Calculated properties

| Compound | Space group | measured | Theory | Result |
|---|---|---|---|---|
| perovskite GdRhO₃ | - | - | r²SCAN | crystallographic density Dx 8.76 g/cm³; E_hull (compound itself excluded from the hull) -57 meV per atom; cohesive energy of the solid 5.98 eV per atom |
| B₂O₃ | P6₃/m | B2O3 (amorphous): optical gap 7.2 eV (UV absorption edge) | HSE | calculated band gap 8.47 eV |
| NdMg₅PdPt₂ | Amm2 | - | r²SCAN | mean atomic volume 19.8 Å³/atom |
| NaIO₃ | Pnma | density 4.28 g/cm³ | GGA-PBE | crystallographic density Dx 4.12 g/cm³; E_hull (compound itself excluded from the hull) 6 meV per atom; cohesive energy of the solid 3.22 eV per atom |
| LiCuFeF₆ | Pc | - | r²SCAN+U | crystallographic density Dx 4.05 g/cm³; E_hull (compound itself excluded from the hull) 4 meV per atom |
| Li2VBr4 | Cmmm | - | r²SCAN+U | crystallographic density Dx 3.89 g/cm³; E_hull (compound itself excluded from the hull) 2 meV per atom |
| K₄BeSb₂ | R3̄m | - | HSE | net spin moment 0.00 μ_B/atom |
| AgMnF₅ | C2/c | - | r²SCAN | net spin moment 0.43 μ_B/atom |